- gas-phase dissociative electron attachment e⁻ + Zr(MeCp)2Me(OMe) → Zr(MeCp)2(OMe) + CH3⁻: B2GP-PLYP-D3(BJ)//ωB97X-D3(BJ) (remark: not checked against measurements) thermochemical threshold energy at 0 K 2.58 eV